Calculated properties

r2SCAN predicts that N trapped at a vacancy in Al [Fm-3m] (vacancies in equilibrium, under 1 bar each of NH3 and H2, if no compound forms) (remark: not checked against measurements; a site further from the vacancy may bind it more; beyond the dilute limit, so only a formal value) has a log10 of the equilibrium concentration of dissolved N in atoms per host atom at 800 °C of -0.3. PBEsol ΔSCF on r²SCAN+rVV10 geometries predicts that a surface Al atom (bonded to 3 N, and to O of the adsorbate; level with the adsorbate-free surface's top heavy atom) beside intact adsorbed HCOOH on clean AlN(10-10) surface (coverage 1.08 per nm²) (remark: its lab check passed, but had no case like this; its calibration, in a metal, may not carry over; at best metastable, as a reacted form is lower) has an Al 2p3/2 binding energy (referenced to the vacuum level of the adsorbate-free surface, calibrated to one measured line) of 77.99 eV. rev-vdW-DF2 with HSE06 band edges gives Mo on Y's site in cubic Y2O3 [Ia-3] (on the 8a site with 6 O neighbours at a mean 2.28 Å, with the pure elements as reservoirs) (remark: not checked against measurements) a defect formation energy E^f for a mid-gap Fermi level of 5.49 eV and an equilibrium charge state for a mid-gap Fermi level of 2 e. LAK with a full core hole on r²SCAN geometries gives an O atom (neighbours Zn at 1.95 Å (which has 4 O), Zn at 1.97 Å (4 O), In at 2.03 Å (6 O)) in amorphous mixed oxide of indium, gallium and zinc in the atomic proportions 1:3:6 (defect-free, quenched sample 4, 1 eV broadening, energy scale calibrated to ZnO's measured peak) (remark: not checked against measurements; a learned potential made the glass) a X-ray absorption cross-section σ at O K-edge peak 1 of 4 of 0.88 Mb, an O K-edge absorption cross section at the 2nd of 4 peaks of 0.70 Mb, an O K-edge XAS peak height (absolute cross section, 3rd of 4 peaks) of 0.60 Mb and an O K-edge absorption cross section at the 4th of 4 peaks of 0.45 Mb. HSE06//r²SCAN+rVV10 predicts that the reaction N(surface) + 3 HCl(g) → 3 Cl(surface) + NH3(g) on rearranged form of bare β-Si3N4(0001), after replacing 0.7 N per nm² by 3 Cl each (1.50 nm² cell) (remark: not checked against measurements; a rebuilt layer, which a real surface needn't reach; its edge-sharing tetrahedra may be unusually reactive) has an integral reaction energy at this coverage, averaged from zero coverage of -6.24 eV. transition-state theory on HSE06-D3(BJ)//r²SCAN+rVV10 gives bis(ethylcyclopentadienyl)ruthenium adsorbed on a full inhibitor layer of 1,3-dimethylimidazol-2-ylidene (bound by IMe + H* → C5H9N2*; 0.7 per nm²) on methylated amorphous SiO2 (a model of SiOCH), with 2.8 Si-CH3 and 1.4 OH per nm² (1.45 nm² cell) (remark: not checked against measurements; one patch of a glass that a learned potential made; the slab may have a lower form; with estimated vibrations) an activation energy for molecular desorption from the Arrhenius equation at 250 °C of 0.87 eV, a log10[k_des,mol (s⁻¹)] at 150 °C of 7.8, a log10[k_des,mol (s⁻¹)] at 250 °C of 9.8 and a log10[k_des,mol (s⁻¹)] at 350 °C of 11.2. PBE0-D3(BJ)/SMD//B3LYP-D4 with 12 explicit outer waters predicts that the aqueous half-reaction [Sn(C2O4)(OH)2(H2O)2] + 2 H⁺ + 2 e⁻ ⇌ [Sn(C2O4)(H2O)2] + 2 H2O (ligand, in any protonation state: oxalate) (remark: the method's mean absolute error on like measurements is 0.19 V) has a standard redox potential (vs. SHE) of 0.25 V. ωB97M-V/SMD//B3LYP-D4 with no outer waters gives the substitution step from [B(OH)4]⁻ to [B(HO2)(OH)3]⁻ in water (H2O2 consumed, H2O released) (ligand, in any protonation state: peroxide) (remark: not checked against measurements, and ωB97M-V/SMD's mean absolute error on binding constants is 8.1 log units) a base-10 logarithm of the equilibrium constant at 25 °C of 3.1 and a standard reaction Gibbs energy at 25 °C of -17.6 kJ/mol.